At the r²SCAN+rVV10, from the Fermi surface level, tetragonal In₃Rh₄Sc (I4/mmm, No. 139) shows a mean plasma frequency of 3.96 eV.
According to r²SCAN+rVV10, from the Fermi surface, monoclinic SbTeSe₃ (P2₁/m, No. 11) has a mean plasma frequency of 2.88 eV.
According to r²SCAN, from the Fermi surface, tetragonal Al₄Ag₈Ba (I4/mmm, No. 139) has a mean plasma frequency of 4.81 eV.
According to r²SCAN, from the Fermi surface, orthorhombic SnHf₃N (Cmcm, No. 63) has a mean plasma frequency of 3.48 eV.
At the r²SCAN, from the Fermi surface level, rhombohedral Zr₂B (R3̄m, No. 166) shows a mean plasma frequency of 3.67 eV.
According to r²SCAN+rVV10, from the Fermi surface, orthorhombic Ta₂SnSe₄ (Imm2, No. 44) has a mean plasma frequency of 2.06 eV.
At the r²SCAN, from the Fermi surface level, tetragonal Hf₂Si (I4/mcm, No. 140) shows a mean plasma frequency of 3.60 eV.
According to r²SCAN, from the Fermi surface, triclinic Bi₃PbBa₄O₁₂ (P1̄, No. 2) has a mean plasma frequency of 2.46 eV.
At the r²SCAN, from the Fermi surface level, tetragonal Ti₅Se₄ (I4/m, No. 87) shows a mean plasma frequency of 1.43 eV.
At the r²SCAN+rVV10, from the Fermi surface level, tetragonal MgLaSi₂ (I4₁/amd, No. 141) shows a mean plasma frequency of 3.06 eV.
At the r²SCAN, from the Fermi surface level, orthorhombic GaIrSr₂ (Amm2, No. 38) shows a mean plasma frequency of 2.97 eV.
According to r²SCAN, from the Fermi surface, YPt2 (Fd-3m) has a mean plasma frequency of 3.74 eV.
At the r²SCAN, from the Fermi surface level, rhombohedral Rh₄Ru (R3̄m, No. 166) shows a mean plasma frequency of 8.46 eV.
According to r²SCAN, from the Fermi surface, cubic TiHf₃C₄ (Pm3̄m, No. 221) has a mean plasma frequency of 3.37 eV.
At the r²SCAN, from the Fermi surface level, hexagonal MoN (P6₃/mmc, No. 194) shows a mean plasma frequency of 6.87 eV.
At the r²SCAN, from the Fermi surface level, trigonal AuPdTe₄ (P3̄m1, No. 164) shows a mean plasma frequency of 6.68 eV.
At the r²SCAN+rVV10, from the Fermi surface level, K3Hg4F12 (Pm) shows a mean plasma frequency of 1.77 eV.
According to r²SCAN, from the Fermi surface, HoPdGa (Pnma) has a mean plasma frequency of 3.99 eV.
At the r²SCAN, from the Fermi surface level, orthorhombic PbCo₂Zr₂ (Cmmm, No. 65) shows a mean plasma frequency of 3.21 eV.
According to r²SCAN, from the Fermi surface, hexagonal Ta₂SiC (P6₃/mmc, No. 194) has a mean plasma frequency of 4.58 eV.
According to r²SCAN, from the Fermi surface, hexagonal Ti₂CAs (P6₃/mmc, No. 194) has a mean plasma frequency of 4.17 eV.
At the r²SCAN+rVV10, from the Fermi surface level, monoclinic Sn₄TlS₈ (C2/m, No. 12) shows a mean plasma frequency of 2.27 eV.
According to r²SCAN+rVV10, from the Fermi surface, orthorhombic MnYGe (Pnma, No. 62) has a mean plasma frequency of 1.17 eV.
According to r²SCAN, from the Fermi surface, hexagonal Rh₇Ru₃ (P6̄m2, No. 187) has a mean plasma frequency of 7.20 eV.